Computed values

Co₄W₂Ti₂CaNaGeAs₅ [Pm, #6] by r²SCAN (remark: with spin-orbit coupling) => decomposition energy ΔEd (compound minus competing phases) 123 meV atom⁻¹
Cu₄Pr₄O₁₁ [P2/m, #10] by r2SCAN+U => decomposition energy ΔEd (compound minus competing phases) 49 meV atom⁻¹
AgAlTe2 [P-4m2] by r2SCAN+rVV10 => decomposition energy ΔEd (compound minus competing phases) 30 meV atom⁻¹
Ti₉Mg₇N₁₆ [R3̄m, #166] by r²SCAN => decomposition energy ΔEd (compound minus competing phases) 0 meV atom⁻¹, E_coh 5.70 eV atom⁻¹
Rh2B [P63/mmc] by r²SCAN => decomposition energy ΔEd (compound minus competing phases) 66 meV atom⁻¹, Fermi-level density of states 0.78 per eV per atom
fcc NiZr₂ by r²SCAN => decomposition energy ΔEd (compound minus competing phases) 88 meV atom⁻¹, Fermi-level density of states 1.35 per eV per atom
In₂Se₃ (diindium triselenide) [P6₃mc, #186] by r2SCAN+rVV10 => decomposition energy ΔEd (compound minus competing phases) 16 meV atom⁻¹
K₂Hf₃O₈ [P2₁/m, #11] by r2SCAN0 => decomposition energy ΔEd (compound minus competing phases) 76 meV atom⁻¹
Nb₄Ti₄C₅N₃ [R3̄m, #166] by r²SCAN => decomposition energy ΔEd (compound minus competing phases) 31 meV atom⁻¹, Fermi-level density of states 0.34 per eV per atom
Li₃Se₄ [P1̄, #2] by r2SCAN+rVV10 => decomposition energy ΔEd (compound minus competing phases) 79 meV atom⁻¹
NO₂B₂F₇ [C2/c, #15] by r2SCAN+rVV10 => decomposition energy ΔEd (compound minus competing phases) -1 meV atom⁻¹
Na2SnCl4 [Fmm2] by r2SCAN+rVV10 => decomposition energy ΔEd (compound minus competing phases) 44 meV atom⁻¹
Al₃Co₂Mn [P3̄m1, #164] by r²SCAN => decomposition energy ΔEd (compound minus competing phases) 69 meV atom⁻¹, Fermi-level density of states 0.34 per eV per atom
PbSe₂ (lead diselenide) [I4/mcm, #140] by r2SCAN+rVV10 (remark: with spin-orbit coupling) => decomposition energy ΔEd (compound minus competing phases) 31 meV atom⁻¹
AgCrP₂S₆ (silver chromium thiophosphate) [P312, #149] by r²SCAN => decomposition energy ΔEd (compound minus competing phases) 33 meV atom⁻¹
monazite-type CaSO4 [P21/c] by r2SCAN+rVV10 => decomposition energy ΔEd (compound minus competing phases) 30 meV atom⁻¹
NbZrB₂S [P3m1, #156] by r²SCAN => decomposition energy ΔEd (compound minus competing phases) 113 meV atom⁻¹, Fermi-level density of states 0.36 per eV per atom
Al₇Ga₅O₁₆ [R3m, #160] by r²SCAN => decomposition energy ΔEd (compound minus competing phases) 45 meV atom⁻¹
(NO)(PF₆) (nitrosonium hexafluorophosphate) [I2₁3, #199] by r2SCAN+rVV10 => decomposition energy ΔEd (compound minus competing phases) -38 meV atom⁻¹
CsAu3In4 [P4/mmm] by r²SCAN (remark: with spin-orbit coupling) => decomposition energy ΔEd (compound minus competing phases) 52 meV atom⁻¹
Cd₂AsI [I4̄2d, #122] by r²SCAN => decomposition energy ΔEd (compound minus competing phases) 0 meV atom⁻¹
Hg₂Mg [I4/mmm, #139] by r²SCAN => decomposition energy ΔEd (compound minus competing phases) 19 meV atom⁻¹, Fermi-level density of states 0.25 per eV per atom
BeB₂CN₄ [Pmn2₁, #31] by r²SCAN => decomposition energy ΔEd (compound minus competing phases) 101 meV atom⁻¹
ZnBe₅As₂Se₃ [Imm2, #44] by r2SCAN+rVV10 => decomposition energy ΔEd (compound minus competing phases) 33 meV atom⁻¹, E_coh 3.78 eV atom⁻¹